Formula  Space group  System  Functional  Remark  Result  experimental value
Pb2AlNbO6  No. 225  strained +2.4% in shear between [001] and [110]  PBEsol0  -  calculated smallest valence-to-conduction band gap at the same k-point 4.763 eV  -
VZnAl2  No. 119  -  DFT (PBEsol)  -  mean atomic volume 14.1 A^3/atom  -
KMg4Sb3  No. 166  -  WC  -  directionally averaged hole effective mass (harmonic mean) 0.247 m₀; Hill shear modulus 19.17 GPa; Young's modulus (Voigt–Reuss–Hill average) 47.28 GPa; second-order elastic constant C11 65.80 GPa; second-order elastic constant C12 25.83 GPa  -
Zn3Al  C2/m  +2% biaxial strain in the (010) plane  HSE06 hybrid DFT  -  calculated energy gap 0.00 eV  -
beta-titanium tribromide  No. 193  -  r2SCAN+rVV10  doubtful: the k-mesh, or the interpolation on it, may be too coarse  total magnetic moment per atom 0.04 μB/atom  -
FeBe3  No. 123  -  HSE06 hybrid DFT  not the ground state; doubtful: it relaxed to a cell whose proportions differ from the given one's by over 8%  mean atomic volume 8.8 A^3/atom  -
Ba3SSe2  No. 71  -  revM06  -  calculated energy gap 4.23 eV  -
Ge2SSeTe2  No. 5  -  DFT (PBEsol)  -  Hill shear modulus 10.68 GPa; Young's modulus (Voigt–Reuss–Hill average) 27.17 GPa; Hill-averaged Poisson ratio 0.272; aggregate compressional wave velocity V_P 2.640 km s⁻¹; v_t (polycrystal) 1.478 km s⁻¹  -
LaCu2BiO2Te2  P4mm  -  DFT (PBEsol)  -  second-order elastic constant C11 143.0 GPa; second-order elastic constant C12 48.34 GPa; second-order elastic constant C13 53.79 GPa; second-order elastic constant C33 87.67 GPa; second-order elastic constant C44 -6.66 GPa  -
Ge2As2Te5  No. 164  -  CAM-B3LYP  -  calculated energy gap 2.42 eV  -
CSi3  No. 187  -  DFT (PBEsol)  -  mean atomic volume 14.5 A^3/atom  -
zinc orthostannate  No. 141  at 9 GPa  r2SCAN meta-GGA  -  mean atomic volume 10.1 A^3/atom  -
AlCu  P6/mmm  -1.2% uniaxial strain along [1-100]  r2SCAN meta-GGA  -  minimum optical phonon frequency ω_min at the Γ point (imaginary modes negative) 77.61 1/cm  -
CaC2N2Se2  No. 15  -  r2SCAN meta-GGA  -  calculated energy gap 3.35 eV  -
Co4ZrTaSi4  No. 65  -  TM  -  formation enthalpy -0.76 eV atom⁻¹  -
CMo2  No. 164  biaxially strained by +1.5% in the (10-10) plane  HSE06 hybrid DFT  -  calculated energy gap 0.00 eV  unstrained MoC0.5 (alloy, β, hexagonal, P63/mmc): band gap = 0 eV (a metal, no gap)
CaPdPtGe2  No. 119  -  BLYP  -  formation enthalpy -0.70 eV atom⁻¹  -
HfZrSi  No. 129  -  HSE06 hybrid DFT  without LO-TO splitting  highest-frequency Γ mode without LO–TO splitting 338 1/cm  -
NbRhPtCu  No. 119  -  HSE06 hybrid DFT  -  near-Fermi-level density of states (DOS, window half-width ≈ 0.2 eV) 0.341 states/eV per atom; mean carrier speed at the Fermi energy 6.941 10⁵ m/s  -
Sr3V2O8  R-3m  -  r2SCAN meta-GGA  without LO-TO splitting  highest-frequency Γ mode without LO–TO splitting 900 1/cm  -
InAl4Sb5  I-4  -  DFT-LDA  -  formation enthalpy -0.13 eV atom⁻¹  -
Al2BP2As  P3m1  -1.5% biaxial strain in the (10-10) plane  HSEsol  -  calculated smallest valence-to-conduction band gap at the same k-point 1.968 eV  -
In2GaAl2Sb5  No. 160  at 0.5 GPa  r2SCAN meta-GGA  -  calculated smallest valence-to-conduction band gap at the same k-point 0.249 eV  -
ZrTiZn  No. 129  -  r2SCAN-L  -  near-Fermi-level density of states (DOS, window half-width ≈ 0.2 eV) 1.061 states/eV per atom  -